Computed values

[PBEsol+DMFT] Mo2Ga2C in P63/mmc: largest lasting magnetic moment of any d shell in the paramagnetic regime = 0.076 μB, largest instantaneous d-shell magnetic moment = 1.738 μB
[PBEsol+DMFT] FeInGaO4 in Imma, neutral Ga_Fe, 28 atoms per supercell: largest lasting magnetic moment of any d shell in the paramagnetic regime = 3.868 μB, largest instantaneous d-shell magnetic moment = 3.888 μB
[PBEsol+DMFT] HfV6P4 in P-6m2, neutral P vacancy (9-fold site), 33-atom cell: largest lasting magnetic moment of any d shell in the paramagnetic regime = 0.278 μB, largest instantaneous d-shell magnetic moment = 1.867 μB
[PBEsol+DMFT] La2Co3CuAs4 in P-4m2, Al_As (site 2 of 3), x_Al = 25%: largest lasting magnetic moment of any d shell in the paramagnetic regime = 0.785 μB, largest instantaneous d-shell magnetic moment = 1.550 μB
[PBEsol+DMFT] NaSrVF6 in P312: largest lasting magnetic moment of any d shell in the paramagnetic regime = 1.964 μB, largest instantaneous d-shell magnetic moment = 2.078 μB
[PBEsol+DMFT] TaMn2B4 in Immm, P substituting for B (3-fold site), 1 in 20: largest lasting magnetic moment of any d shell in the paramagnetic regime = 1.737 μB, largest instantaneous d-shell magnetic moment = 2.451 μB
[PBEsol+DMFT] SrTcO3 (110) surface in C2/m, 10.4 Å thick: largest lasting magnetic moment of any d shell in the paramagnetic regime = 0.071 μB, largest instantaneous d-shell magnetic moment = 1.692 μB
[PBEsol+DMFT] InCr4CoSe8 in F-43m, neutral Cu interstitial, 28-atom cell: largest lasting magnetic moment of any d shell in the paramagnetic regime = 3.354 μB, largest instantaneous d-shell magnetic moment = 3.572 μB
[PBEsol+DMFT] Ru4Ir in R-3m, neutral V_Ir, 35 atoms per supercell: largest lasting magnetic moment of any d shell in the paramagnetic regime = 0.163 μB, largest instantaneous d-shell magnetic moment = 1.605 μB
[PBEsol+DMFT] MnCo3Se4 in P-43m, neutral Mn_Co, 32 atoms per supercell: largest lasting magnetic moment of any d shell in the paramagnetic regime = 4.250 μB, largest instantaneous d-shell magnetic moment = 4.323 μB
[PBEsol+DMFT] SrCo2P4 in I4/mmm: largest lasting magnetic moment of any d shell in the paramagnetic regime = 0.163 μB, largest instantaneous d-shell magnetic moment = 1.350 μB, effective mass enhancement = 1.255
[PBEsol+DMFT] CoPtNi2 in P4/mmm, Fe_Ni, x_Fe = 25%: largest lasting magnetic moment of any d shell in the paramagnetic regime = 2.606 μB, largest instantaneous d-shell magnetic moment = 2.840 μB
[PBEsol+DMFT] Heusler Co2MnGa in Fm-3m: largest lasting magnetic moment of any d shell in the paramagnetic regime = 3.296 μB, largest instantaneous d-shell magnetic moment = 3.507 μB
[PBEsol+DMFT] BaPbFeNbO6 in F-43m: largest lasting magnetic moment of any d shell in the paramagnetic regime = 4.689 μB, largest instantaneous d-shell magnetic moment = 4.719 μB
[PBEsol+DMFT] CaMnCl6, isolated sheet: largest lasting magnetic moment of any d shell in the paramagnetic regime = 3.198 μB, largest instantaneous d-shell magnetic moment = 3.413 μB
[PBEsol+DMFT] Mn2FePtNi4 in Cmmm: largest lasting magnetic moment of any d shell in the paramagnetic regime = 3.569 μB, largest instantaneous d-shell magnetic moment = 3.725 μB
[PBEsol+DMFT] Ti4NiAl7 (001) surface in Immm, 6.0 Å thick: largest lasting magnetic moment of any d shell in the paramagnetic regime = 0.495 μB, largest instantaneous d-shell magnetic moment = 1.728 μB, effective mass enhancement = 1.382
[PBEsol+DMFT] CuTi2Te4 in I41/amd, Ag_Cu, sublattice concentration 1/4: largest lasting magnetic moment of any d shell in the paramagnetic regime = 0.375 μB, largest instantaneous d-shell magnetic moment = 1.582 μB
[PBEsol+DMFT] TaSe3 in P21/m, Pd substituting for Ta (site 2 of 2), 1 in 8: largest lasting magnetic moment of any d shell in the paramagnetic regime = 0.031 μB, largest instantaneous d-shell magnetic moment = 0.903 μB
[PBEsol+DMFT] CoPt2Al4 (0001) surface in R-3m, 13.5 Å thick: largest lasting magnetic moment of any d shell in the paramagnetic regime = 0.074 μB, largest instantaneous d-shell magnetic moment = 1.353 μB, effective mass enhancement = 1.143
[PBEsol+DMFT] AlNi6Cu in P4/mmm: largest lasting magnetic moment of any d shell in the paramagnetic regime = 0.235 μB, largest instantaneous d-shell magnetic moment = 1.017 μB, effective mass enhancement = 1.873
[PBEsol+DMFT] AuNiBi in F-43m, neutral V_Bi, 24 atoms per supercell: largest lasting magnetic moment of any d shell in the paramagnetic regime = 0.146 μB, largest instantaneous d-shell magnetic moment = 0.976 μB
[PBEsol+DMFT] CaPd6As4 in P-6m2, P_As (9-fold site), sublattice concentration 1/12: largest lasting magnetic moment of any d shell in the paramagnetic regime = 0.031 μB, largest instantaneous d-shell magnetic moment = 0.779 μB
[PBEsol+DMFT] Ti4Cu2O in Fd-3m, Ge_Cu, sublattice concentration 1/8: largest lasting magnetic moment of any d shell in the paramagnetic regime = 0.443 μB, largest instantaneous d-shell magnetic moment = 1.685 μB
[PBEsol+DMFT] Sc3Pd2Ni in P4/mmm: largest lasting magnetic moment of any d shell in the paramagnetic regime = 0.056 μB, largest instantaneous d-shell magnetic moment = 1.022 μB
[PBEsol+DMFT] MnGe2 in I4/mcm: largest lasting magnetic moment of any d shell in the paramagnetic regime = 1.173 μB, largest instantaneous d-shell magnetic moment = 2.202 μB
[PBEsol+DMFT] Ru2CoPtAl4 in Cmmm: largest lasting magnetic moment of any d shell in the paramagnetic regime = 0.230 μB, largest instantaneous d-shell magnetic moment = 1.360 μB
[PBEsol+DMFT] Zr4TiO5 in C2/m: largest lasting magnetic moment of any d shell in the paramagnetic regime = 0.133 μB, largest instantaneous d-shell magnetic moment = 1.431 μB, effective mass enhancement = 1.066
[PBEsol+DMFT] WMo2VS8 in P-6m2: largest lasting magnetic moment of any d shell in the paramagnetic regime = 0.488 μB, largest instantaneous d-shell magnetic moment = 1.822 μB
[PBEsol+DMFT] IrCo8 in I4/mmm: largest lasting magnetic moment of any d shell in the paramagnetic regime = 0.610 μB, largest instantaneous d-shell magnetic moment = 1.589 μB, effective mass enhancement = 1.941
[PBEsol+DMFT] ZnVO3 in Cmcm: largest lasting magnetic moment of any d shell in the paramagnetic regime = 1.014 μB, largest instantaneous d-shell magnetic moment = 1.590 μB
[PBEsol+DMFT] MnCo2Al in Fm-3m, vanadium at the Mn position, sublattice concentration 1/8: largest lasting magnetic moment of any d shell in the paramagnetic regime = 3.254 μB, largest instantaneous d-shell magnetic moment = 3.472 μB